Simulation summary

* orthorhombic Zn<sub>6</sub>Te<sub>2</sub>S<sub>3</sub>Se in Pmm2, #25: PET-OMAD-S (machine-learned potential) formation energy -0.62 eV/atom